Computed values

W5Mo4 in #12, (100) face, 18.9 Å thick layer | r²SCAN+rVV10+SOC | density of states N(E) averaged over approximately EF ± 0.2 eV: 0.721 states/eV per atom
YCo2Si2 in #139, (100) face, 7.7 Å thick layer | HISS | density of states N(E) averaged over approximately EF ± 0.2 eV: 0.412 states/eV per atom
Mg3Ir2RhIn3 in #189, (10-10) face, 6.6 Å thick layer | SCAN+rVV10 | density of states N(E) averaged over approximately EF ± 0.2 eV: 0.405 states/eV per atom
CoPt2Cu2 in #160, (11-20) face, 8.0 Å thick layer | hybrid DFT (HSE06) | density of states N(E) averaged over approximately EF ± 0.2 eV: 0.287 states/eV per atom | degree of spin polarisation around EF: -14.58 % | maximum atom-resolved spin moment: 2.374 Bohr magnetons
Hf3TaNi2 in #42, (110) face, 4.4 Å thick layer | DFT (PBEsol) | density of states N(E) averaged over approximately EF ± 0.2 eV: 1.319 states/eV per atom
Mo2N (dimolybdenum nitride) in #59, (100) face, 7.2 Å thick layer | MVS | density of states N(E) averaged over approximately EF ± 0.2 eV: 0.637 states/eV per atom
La2Au2Al in P4/mbm, (101) surface, 10.8 Å film | r²SCAN+D3(BJ)+SOC | density of states N(E) averaged over approximately EF ± 0.2 eV: 0.658 states/eV per atom
Ni3In in #139 | OFR2 (remark: doubtful: the average over energy may be far from the value at the Fermi level itself, and can even change the other way) | density of states N(E) averaged over approximately EF ± 0.2 eV: 1.425 states/eV per atom
Au2Sn3 in #194 | DFT (r2SCAN) | density of states N(E) averaged over approximately EF ± 0.2 eV: 0.415 states/eV per atom
Ti4Ru5Si in #123, (101) face, 11.9 Å thick layer | SCAN+rVV10 | density of states N(E) averaged over approximately EF ± 0.2 eV: 0.361 states/eV per atom
LaCoNiAs2 in I-4m2, (100) surface, 6.1 Å film | HISS | density of states N(E) averaged over approximately EF ± 0.2 eV: 0.226 states/eV per atom | degree of spin polarisation around EF: 18.62 % | maximum atom-resolved spin moment: 1.810 Bohr magnetons
Au5Zn2 in C2/c, (001) surface, 11.0 Å film | vdW-DF2 | density of states N(E) averaged over approximately EF ± 0.2 eV: 0.284 states/eV per atom
HfRhPdSn in #216, (110) face, 9.2 Å thick layer | v2-sregTM | density of states N(E) averaged over approximately EF ± 0.2 eV: 0.658 states/eV per atom
LaPdSi in #109 | MS-PBEl | density of states N(E) averaged over approximately EF ± 0.2 eV: 0.578 states/eV per atom
Ti4Nb2Mo in #2, (001) face, 6.0 Å thick layer | DFT (r2SCAN) | density of states N(E) averaged over approximately EF ± 0.2 eV: 1.219 states/eV per atom
Zr4AuGe in #124, (101) face, 4.2 Å thick layer | DFT (r2SCAN) | density of states N(E) averaged over approximately EF ± 0.2 eV: 1.047 states/eV per atom
Ag4Al in #87 | WC | density of states N(E) averaged over approximately EF ± 0.2 eV: 0.285 states/eV per atom
TbHg in #221 | SCAN+rVV10 | density of states N(E) averaged over approximately EF ± 0.2 eV: 5.037 states/eV per atom | avg. Fermi velocity vF: 0.771 10⁵ m/s | degree of spin polarisation around EF: -74.39 % | maximum atom-resolved spin moment: 6.078 Bohr magnetons
SrCa2Ga2 in #139, (100) face, 12.1 Å thick layer | hybrid DFT (HSE06) | density of states N(E) averaged over approximately EF ± 0.2 eV: 0.625 states/eV per atom
TiNbSi in #189 | DFT (PBEsol) | density of states N(E) averaged over approximately EF ± 0.2 eV: 0.827 states/eV per atom | GH: 94.22 GPa | polycrystalline Young's modulus (Hill): 240.8 GPa | second-order elastic constant C11: 303.3 GPa | second-order elastic constant C12: 117.3 GPa | second-order elastic constant C13: 131.5 GPa
Nb2VAu2 in #139 | hybrid DFT (HSE06) | density of states N(E) averaged over approximately EF ± 0.2 eV: 0.566 states/eV per atom
Y4Sc3 in #139 | hybrid DFT (HSE06) | density of states N(E) averaged over approximately EF ± 0.2 eV: 1.468 states/eV per atom
IrRh2CoAl4 in R-3m | hybrid DFT (HSE06) | density of states N(E) averaged over approximately EF ± 0.2 eV: 0.215 states/eV per atom
Ta3In2Se6 in R32, (10-11) surface, 10.1 Å film | DFT-LDA | density of states N(E) averaged over approximately EF ± 0.2 eV: 0.401 states/eV per atom